Computed values

4H-silicon carbide, carbon-site chlorine (ClC), 4H phase, 1×10²⁰ cm⁻³ defects on C h sites, charge state +3, without free-carrier scattering, orientationally averaged by r2SCAN + T-matrix and Boltzmann transport (remark: this method missed its lab check on dopants that give free carriers; the defect's scattering is probably a little low) -> κ_L at 200 K 416 W m-1 K-1, κ_L at 400 K 159 W m-1 K-1, κ_L at 600 K 104 W m-1 K-1